zirconium impurity at the CSL Σ5 (310)[001] symmetric tilt boundary in fcc aluminum, Al substitutional site, 2.4 Å off the boundary plane, 1 solute/1.01 nm² by r2SCAN (remark: this method missed its lab check; may depend on the cell's size) -> segregation energy relative to a substitutional site in bulk Al (negative = favorable segregation) -0.01 eV